Calculated properties

Q: What does DFT (r2SCAN) give for In substituting for Ga at a c-type threading screw dislocation (TSD) in gallium nitride in P63mc (Burgers vector b = [0001], ξ ∥ [0001], most stable core structure found, defect spacing of 10.4 Å along the dislocation line) (remark: this method missed its lab check in Si)?
A: The binding energy to the dislocation (positive if they attract, Fermi level 1.02 eV above the valence band) is 0.68 eV and the binding energy to the dislocation (positive if they attract, Fermi level 2.25 eV above the valence band) is 0.68 eV.